First-principles data

CH2C(O)CC(CH)O* → CH2C(O)CCO* + CH* on Ir(211) by harmonic transition-state theory on RPBE//rev-vdW-DF2 -> log10 of the forward rate constant in s⁻¹ (200 °C) 0.6, log10 of the forward rate constant in s⁻¹ (300 °C) 3.0, log10 of the forward rate constant in s⁻¹ (400 °C) 4.6, log10 of the backward rate constant in s⁻¹ (300 °C, per site at unit coverages) -0.4
α-cristobalite SiO2(101) hydroxylated with 4.9 single silanols per nm², with F in place of 2.5 OH per nm², 1.63 nm² cell by HSE06//r2SCAN+rVV10 -> highest occupied level of the slab (relative to vacuum) -9.49 eV, lowest unoccupied level of the slab (relative to vacuum) -1.60 eV
scission of chemisorbed SiClOH into adsorbed SiOH and adsorbed Cl on CsCl-type RuSi(110) with Ru/Si termination by r2SCAN+rVV10//rev-vdW-DF2 (remark: the same calculation in rev-vdW-DF2 missed its lab check) -> activation barrier from the adsorbed reactant 0.60 eV
gas-phase reaction WF5Br → WF5 + Br by a collision-limit estimate on CCSD(T)//PBE0-D3(BJ) (remark: not checked against measurements) -> log10 of an upper bound on the high-pressure rate constant in s⁻¹ (200 °C) -9.4, log10 of an upper bound on the high-pressure rate constant in s⁻¹ (300 °C) -4.7, log10 of an upper bound on the high-pressure rate constant in s⁻¹ (400 °C) -1.4
GaAs(110) surface without adsorbates, reaction Be (adatom) + Ga (top layer) → Be (top layer) + Ga (adatom) (an adatom's exchange into the top layer), 1.35 nm² cell by ωB97M-V//r2SCAN+rVV10 (remark: not checked against measurements) -> activation barrier 0.39 eV, reverse barrier 1.27 eV
titanium trialuminide (I4/mmm, No. 139), germanium substitutional on aluminum, the lowest of the inequivalent sites by PBEsol on r2SCAN geometries (remark: not checked against measurements) -> solution energy (against bulk Ge and bulk Al) -0.28 eV
a-InGaZnO4 functionalized with OH at 6.9 groups/nm², surface In atom (bonded to 4 O, and to F of the adsorbate; 1.4 Å below the adsorbate-free surface's top heavy atom) beside intact adsorbed SiF4, coverage 0.86 per nm² by HSE06 ΔSCF on r2SCAN+rVV10 geometries (remark: its lab check passed, but had no case like this; one small patch, and a learned potential made the glass; the surface is metastable, as it has a lower form; its calibration, in a metal, may not carry over; a bond of the surface opens) -> core-level In 3d5/2 binding energy (from the vacuum level of the adsorbate-free surface, calibrated to one measured line) 450.22 eV
bare Cu(111), reaction MoCl5 → MoCl4* + Cl* at a full inhibitor layer of ethanol (bound by EtOH → C2H5O* + ½ H2; 4.7 per nm²), 1.48 nm² cell, gas at 10 Pa by transition-state theory on optB88-vdW//r2SCAN+rVV10 (remark: not checked against measurements; an unconfirmed saddle; the inhibitors move aside, over an unknown barrier; with estimated vibrations) -> log10 of the rate constant of the reaction from the adsorbed state in s⁻¹ (400 °C) 9.6
bare monoclinic HfO2(-111), ordered monolayer of the thiol C6HF5S (R-SH → RS* + H*, R = pentafluorophenyl, H* on a surface anion) by rev-vdW-DF2 (remark: this kind of calculation missed its lab check) -> packing density with the lowest energy per molecule (out of 2.29 and 3.44) 2.29 molecules/nm²
elementary step Ti(NH)F* → TiNF* + H* at the N/Ti-terminated (100) surface of TiN by harmonic transition-state theory on r2SCAN+rVV10//rev-vdW-DF2 (remark: the same calculation in rev-vdW-DF2 missed its lab check on barriers; the barrier may be too low, as DFT didn't follow the whole path) -> log10 of the forward rate constant in s⁻¹ (200 °C) 2.9, log10 of the forward rate constant in s⁻¹ (300 °C) 4.6, log10 of the forward rate constant in s⁻¹ (400 °C) 5.8, log10 of the backward rate constant in s⁻¹ (300 °C, per site at unit coverages) 11.6
interstitial H in amorphous In-Ga-Zn oxide (In:Ga:Zn = 1:4:1) by DD-PBE0 (remark: a learned potential made the glass; leaves out levels buried in the valence band) -> standard deviation over sites of the filled Kohn-Sham level of H (charge -1) 0.26 eV
aqueous-phase ligand exchange [Cu(C2H3N3)(OH)] + C2H2N3⁻ ⇌ [Cu(C2H2N3)2]⁻ + H2O, ligand, in any protonation state: 1,2,4-triazole by PBE0-D3(BJ)/SMD//B3LYP-D4 with 12 explicit outer waters (remark: the same calculation in ωB97M-V/SMD missed its lab check; the method's mean absolute error on like measurements is 2.2 log units) -> log10 of the binding constant at 25 °C 10.3
SiCl2/Ru(0001) by r2SCAN+rVV10//rev-vdW-DF2 (remark: the same calculation in rev-vdW-DF2 missed its lab check on binding energies) -> harmonic free energy of adsorption at 10 Pa (200 °C) -2.60 eV, harmonic free energy of adsorption at 10 Pa (300 °C) -2.34 eV, harmonic free energy of adsorption at 10 Pa (400 °C) -2.09 eV
alpha-aluminum oxide (R-3c, No. 167), hydrogen interstitial neighboring the aluminum vacancy, charge 0, spin 1, about C1 symmetry, nucleus: O with 3 Al at 1.87 to 1.96 Å, 2.98 Å from the atom with the most spin by DFT-HSE06 (remark: the ground state is unsure) -> isotropic ¹⁷O hyperfine coupling a -23.8 MHz, axial ¹⁷O hyperfine coupling b (A∥ = a + 2b) -59.8 MHz, quadrupole coupling eQVzz/h of ¹⁷O -13.1 MHz, field-gradient asymmetry η 0.20, net spin on the atom (in its Voronoi cell) 0.770 electrons, net s spin on the atom (in its PAW sphere) 0.012 electrons
a-InGaZnO (In:Ga:Zn = 1:3:6), O atom (bonded to 1 In, 1 Ga and 2 Zn; 2.94 Å from the defect) at an O vacancy holding one H (charge -1; as H on metal; the missing O was bonded to 1 In, 2 Ga and 1 Zn; nearest metals Ga at 1.7 Å, Ga at 1.7 Å, Zn at 1.9 Å, In at 2.6 Å and Ga at 3.2 Å) by LAK on r2SCAN geometries (remark: such values missed their lab check; a learned potential made the glass; metals trap two of the electrons, and in HSE06 such forms are almost never as stable as charge +1; the sign means little, as η is near 1) -> quadrupole coupling C_Q of ¹⁷O 1.20 MHz
rhodium metal (Fm-3m, No. 225), nitrogen interstitial, most stable site, N next to 6 Rh, N taken from N2 gas by DFT-r2SCAN (remark: this method missed its lab check on heats of solution) -> solution energy (without zero-point energy) 1.74 eV, solution energy (with zero-point energy) 1.75 eV